Simulation summary

r2SCAN predicts that an additional silver atom in the amorphous Al2O3 matrix (for q = +2, averaged over cells with only the lowest-energy site of each counted) (remark: a learned potential made the glass) has an Ag Bader charge of 0.93 e and a total spin magnetic moment of 1 μB.